Within RPBE//rev-vdW-DF2, loss of one H atom from adsorbed CH<sub>2</sub>NCH<sub>2</sub> to the surface, forming CH<sub>2</sub>NCH* and H*, on Al-terminated Ni<sub>2</sub>Al<sub>3</sub>(10-11) (remark: not checked against measurements) is found to have a ΔE<sub>rxn</sub> (species adsorbed separately) of 0.12 eV.

Within HSE06-D3(BJ)//r2SCAN+rVV10 with a ωB97M-V cluster correction, the etch step (*O)3SiF + HF(g) + H2O(g) → (*O)2SiF2 + *OH + H2O(g) (HF breaking the Si-O back bond, with H2O as the proton's relay) on amorphous SiO2 with 1.4 free OH per nm² (at the Si that starts bonded to F at 1.58, O at 1.63, O at 1.63 and O at 1.65 Å, whose 1.65 Å bond breaks, 1.45 nm² cell) (remark: not checked against measurements; one patch of a glass that a learned potential made; one site of one small amorphous model; other bonds change too; the surface is metastable, as it has a lower form) is found to have a reaction energy ΔE<sub>r</sub> (free reactants → free products) of -2.03 eV, a reaction energy ΔE<sub>r</sub> (free reactants to adsorbed products, desorption excluded) of -2.51 eV and an E<sub>des</sub> of the gaseous product of 0.49 eV.

Within optB88-vdW//rev-vdW-DF2, the reaction Mo(N(CH3)2)4* + H* → Mo(N(CH3)2)3* + HN(CH3)2* on Si-terminated Mo5Si3(110) (remark: this method puts whole depositions too far uphill) is found to have a ΔE<sub>rxn</sub> (species adsorbed separately) of -0.63 eV.

Within RPBE//rev-vdW-DF2, the reaction Al(Me-amd)(CH3)2* → Al(CH3)2* + Me-amd* on Al/Cu-terminated η2-CuAl(001) (axes b < c < a) (Me-amd: N,N'-dimethylacetamidinate) (remark: this method puts whole depositions too far uphill) is found to have a ΔE<sub>rxn</sub> (species adsorbed separately) of -0.46 eV.

Within optB88-vdW//rev-vdW-DF2, the reaction Al(CH3CH(CH2)CH3)2* + RuCl2(CO)3* → Al(CH3CH(CH2)CH3)2Cl* + RuCl(CO)3* on Al/Ru-terminated RuAl(110) (remark: this method puts whole depositions too far uphill) is found to have a ΔE<sub>rxn</sub> (species adsorbed separately) of -0.89 eV.

CH<sub>3</sub>O* → HCHO* + H* on Si/Ti-terminated Ti<sub>5</sub>Si<sub>3</sub>(0001) was studied in RPBE//rev-vdW-DF2 (remark: not checked against measurements; the program warned about an electronic state), where its ΔE<sub>rxn</sub> (species adsorbed separately) equals -0.51 eV.

Within optB88-vdW//rev-vdW-DF2, the bond-breaking step Ir(CH<sub>2</sub>CHCH<sub>2</sub>)<sub>3</sub>* → Ir(CH<sub>2</sub>CHCH<sub>2</sub>)<sub>2</sub>(CH<sub>2</sub>CCH<sub>2</sub>)* + hydrogen adatom on iridium (111) with a preadsorbed CH<sub>3</sub>C density of 5.0 nm⁻² (1.61 nm² surface supercell) (remark: this method puts whole depositions too far uphill) is found to have a ΔE<sub>rxn</sub> (species adsorbed separately) of -1.74 eV.

The reaction Al(CH3)2* → AlCH3* + CH3* (decomposition of an adsorbed fragment; the group's CH3 moves to a surface Ga atom that is bonded to its site, and its Al atom bonds to a surface P atom that is two bonds from its site) at two bonded surface atoms (Ga-CH3 and P-Al(CH3)2) on otherwise bare GaP(110) surface (1.25 nm² surface cell) was studied in r2SCAN+rVV10 (remark: not checked against measurements; the initial surface has a lower form; the surface rearranged as it relaxed), where its ΔE<sub>r</sub> equals 0.04 eV.

The reaction Si2H5* → SiH2* + SiH3* (decomposition of an adsorbed fragment; the group's SiH3 moves to a surface Ge atom that is three or more bonds from its site, and its Si atom bonds to a surface Ge atom that is two bonds from its site) at the two atoms of one dimer (Ge-Si2H5 and Ge-H) on otherwise unpassivated Ge(001)-(2×1) (surface cell area 2.56 nm²) was studied in RPBE//r2SCAN+rVV10 (remark: not checked against measurements; a state with two lone dangling bonds may have a lower, spin-polarized form; other bonds change too; the reference surface relaxed to a lower form), where its ΔE<sub>rxn</sub> equals 0.47 eV.

the reaction CH3OH* → CH3* + OH* on Mo(110) precovered with 1.7 PhEt per nm² (1.75 nm² cell, PhEt: ethylbenzene) was studied in r2SCAN+rVV10//rev-vdW-DF2 (remark: not checked against measurements; the search may have missed a lower arrangement of the layer), where its ΔE<sub>rxn</sub> (species adsorbed separately) equals -2.16 eV.

Within rev-vdW-DF2 on r2SCAN+rVV10 geometries, the reaction Si-O + CH3OH → Si-OCH3 + H-O of one molecule with one Si-O bond in phosphosilicate glass (PSG) with P:Si = 1:8 (Si<sub>32</sub>P<sub>4</sub>O<sub>74</sub> model) (lowest value found among bonds of this type) (remark: the same calculation in r2SCAN+rVV10 missed its lab check on reaction energies; the glass is a bond-switching model) is found to have a product-state energy with the free molecule plus empty glass as the zero of energy (negative = more stable) of -0.56 eV.

The reaction Ge-S + HCl → Ge-Cl + H-S of one molecule with one Ge-S bond in amorphous GeS2 (at one 2.21 Å bond picked as typical, with the attacked Ge bonded to 4 S, and the leaving S to 2 Ge at an angle of 98° to the bond) was studied in PBE0-D3(BJ) on r2SCAN+rVV10 geometries (remark: the same calculation in r2SCAN+rVV10 missed its lab check on reaction energies; a learned potential made the glass; other bonds change too), where its product-state energy with the free molecule plus empty glass as the zero of energy (negative = more stable) equals 0.06 eV.

Within rev-vdW-DF2//r2SCAN+rVV10, the etch step *ZnF2 + HCl(g) → *ZnF2-Cl + H (on 1 F), where Cl is shared with Zn (HCl splitting its H-Cl bond) on fluorinated wurtzite ZnO (0001) surface carrying 5.6 bridging F atoms per nm² (1.08 nm² supercell) (remark: not checked against measurements; other bonds change too; the polar slab has an unscreened field; the product isn't quite the equation's) is found to have a reaction energy ΔE<sub>r</sub> (product relative to isolated reactants) of -1.03 eV.

Within HSE06-D3(BJ)//r2SCAN+rVV10, the ligand transfer F* + NbCl5 → Cl* + NbFCl4, which hands Cl to a top Zn atom (originally bonded to 5 F) on ZnF2(110) (1.65 nm² cell) (remark: not checked against measurements; the product has a lower form) is found to have an energy of the separated products relative to the most strongly bound state found of 1.91 eV.

SiFI₃* dissociation to SiI₃* and F* on Mo/Si-terminated t-MoSi₂(110) was studied in r2SCAN+rVV10//rev-vdW-DF2 (remark: not checked against measurements), where its ΔE<sub>rxn</sub> (species adsorbed separately) equals 0.33 eV.

the reaction SiH2I2* → SiHI2* + H* on Co/Si-terminated CoSi(100) precovered with 20.5 Co per nm² (1.17 nm² cell) was studied in r2SCAN+rVV10//rev-vdW-DF2 (remark: not checked against measurements; the energy of spin polarization is rev-vdW-DF2's; an adsorbed state may be short-lived; it may split as it lands; the slab's lower magnetic state isn't used), where its ΔE<sub>rxn</sub> (species adsorbed separately) equals -2.00 eV.

the reaction N2H4* → 2 NH2* on Rh(111) precovered with 2.5 Me-amd per nm² (1.57 nm² cell, Me-amd: N,N'-dimethylacetamidinate) was studied in RPBE//rev-vdW-DF2 (remark: not checked against measurements), where its ΔE<sub>rxn</sub> (species adsorbed separately) equals -1.22 eV.

The reaction O-H* + InMe3 → O-InMe2* + CH4 (first ligand exchange) on hydroxylated hexagonal La2O3(0001), with 10.0 OH per nm² (1.20 nm² cell) was studied in r2SCAN+rVV10 (remark: not checked against measurements; other bonds change too), where its net reaction energy including product desorption, from separated reactants to separated products equals -1.97 eV, its E(adsorbed products) − E(separated reactants), before desorption equals -2.19 eV and its desorption energy of the volatile product equals 0.22 eV.

The reaction F* + SiF3* → SiF4 (ligand's removal by a reducing agent's fragment; following SiF4 → SiF3* + F*; the grafted Si is bonded to three Ta of the surface) on bare Ta(110) surface (surface cell area 1.23 nm²) was studied in rev-vdW-DF2//r2SCAN+rVV10 (remark: not checked against measurements; its electronic state is in doubt; other bonds change too), where its energy change of reaction, final state = separated products equals 1.81 eV, its energy change of reaction up to the adsorbed products equals 0.08 eV and its desorption energy of the volatile product equals 1.73 eV.

the reaction Hf(N(CH3)2)3(NH3)* → Hf(N(CH3)2)3(NH2)* + H* on Hf/N-terminated HfN(100) was studied in RPBE//rev-vdW-DF2 (remark: this method puts whole depositions too far uphill), where its ΔE<sub>rxn</sub> (species adsorbed separately) equals -2.11 eV.

Within r2SCAN+rVV10, the reaction Si-O + NH3 → Si-NH2 + H-O of one molecule with one Si-O bond in a-TiSi<sub>2</sub>O<sub>6</sub> (single site picked for low TS energy, d(Si–O) = 1.66 Å, attacked Si coordination 4 O, leaving O coordination 1 Si + 1 Ti, ∠Si–O–Ti = 142°) (remark: this method missed its lab check on reaction energies; a learned potential made the glass; other bonds change too; the search is unsure in glasses with a metal; counted from a lower form of the glass) is found to have a product-state energy with the free molecule plus empty glass as the zero of energy (negative = more stable) of -0.28 eV.

the surface reaction C2(ad) → 2 C(ad) on the NiAl(100) slab terminated by Al atoms was studied in rev-vdW-DF2 (remark: not checked against measurements), where its ΔE<sub>rxn</sub> (species adsorbed separately) equals -1.08 eV.

The reaction SbH* → Sb* + H* (decomposition of an adsorbed fragment; the group's H moves to a surface Ge atom that is two bonds from its site) bridging the two atoms of one dimer (Ge and Ge) on otherwise clean Si(001)-(2×1) surface whose top layer is Ge (2.36 nm² surface cell) was studied in HSE06-D3(BJ)//r2SCAN+rVV10 (remark: not checked against measurements; the path was followed in a higher electronic state), where its ΔE<sub>r</sub> equals 0.01 eV.

The reaction Te-O + HF → Te-F + H-O of one molecule with one Te-O bond in a-TeO<sub>2</sub> (at one 1.84 Å bond picked for a low transition state and for a low product, with the attacked Te bonded to 3 O, and the leaving O to 1 Te) was studied in r2SCAN+rVV10 (remark: this method missed its lab check on reaction energies; a learned potential made the glass; the molecule splits at another bond first; the attacked bond doesn't fully break), where its product-state energy with the free molecule plus empty glass as the zero of energy (negative = more stable) equals -1.18 eV.

Within optB88-vdW//rev-vdW-DF2, SiH<sub>3</sub>CH<sub>3</sub>(ads) → SiH<sub>2</sub>CH<sub>3</sub>(ads) + H(ads) on NiSi(010) (Ni/Si termination, b < a < c) (remark: not checked against measurements; a bond is so stretched that an adsorbate may be little more than its pieces) is found to have a ΔE<sub>rxn</sub> (species adsorbed separately) of -0.65 eV.

Within r2SCAN+rVV10//rev-vdW-DF2, the bond-breaking step HCHO* → HCO* + hydrogen adatom on ruthenium (0001) with a preadsorbed C<sub>2</sub>H<sub>5</sub> density of 5.9 nm⁻² (1.02 nm² surface supercell) (remark: not checked against measurements; the layer rearranges into a higher form than its reference, and a lower one may exist; an adsorbed state may be short-lived) is found to have a ΔE<sub>rxn</sub> (species adsorbed separately) of -0.48 eV.

CH<sub>3</sub>CCH(a) → CH<sub>3</sub>C(a) + CH(a), CoSi<sub>2</sub>(110), Co/Si termination was studied in r2SCAN+rVV10//rev-vdW-DF2 (remark: not checked against measurements), where its ΔE<sub>rxn</sub> (species adsorbed separately) equals 0.18 eV.

Within PBE0-D3(BJ) on r2SCAN+rVV10 geometries, the reaction Si-O + HCl → Si-Cl + H-O of one molecule with one Si-O bond in amorphous SiOCN with 11% H (modelled as Si40O40N18C10H14) (at one 1.62 Å bond picked for a low transition state, with the attacked Si bonded to 3 O and 1 N, and the leaving O to 2 Si at an angle of 111° to the bond) (remark: the same calculation in r2SCAN+rVV10 missed its lab check on reaction energies; the glass is a bond-switching model; the attacked bond doesn't fully break) is found to have a product-state energy with the free molecule plus empty glass as the zero of energy (negative = more stable) of 0.03 eV.

Within ωB97M-V//r2SCAN+rVV10, the etch step *Ga + *AsH + HCl(g) + H2O(g) → *Ga-Cl + *AsH-H + H2O(g) (HCl splitting its H-Cl bond over Ga and AsH, with H2O as the proton's relay) on (110) surface of GaAs capped with one OH on each top-layer Ga and one H on each top-layer As (surface unit cell of 1.35 nm²) (remark: not checked against measurements; other bonds change too; the surface is metastable, as it has a lower form) is found to have a most favorable ΔE<sub>r</sub> among the sites examined, with reactants and products both at infinite separation of -0.17 eV.

Within r2SCAN+rVV10, the etch step *GeF + HF(g) → *GeF-F + H (on 1 O) (HF splitting its H-F bond) on fluorinated rutile GeO<sub>2</sub>(110) with 5.6 terminal and 5.6 bridging F per nm² (1.07 nm² supercell) (remark: not checked against measurements; other bonds change too; sensitive to the slab's thickness) is found to have a reaction energy ΔE<sub>r</sub> (product relative to isolated reactants) of 1.19 eV.

Within rev-vdW-DF2, the reaction SiI<sub>2</sub>CH<sub>3</sub>* → CH<sub>3</sub>* + SiI<sub>2</sub>* on Si/Ti-terminated C54-TiSi<sub>2</sub>(131) (axes a < b < c) (remark: not checked against measurements) is found to have a ΔE<sub>rxn</sub> (species adsorbed separately) of 0.75 eV.

Within r2SCAN+rVV10, the ligand transfer F* + AlCl(CH3)2 → Cl* + AlF(CH3)2, which hands Cl to a top In atom (originally bonded to 3 O and 3 F) on fluorinated bixbyite In2O3(111), with 3.4 F per nm² (1.78 nm² cell) (remark: not checked against measurements) is found to have a reaction energy ΔE = E(separated products) − E(separated reactants) of -0.60 eV, an energy of the adsorbed products relative to the separated reactants, before desorption of -2.88 eV and an energy to desorb the gaseous product of 2.28 eV.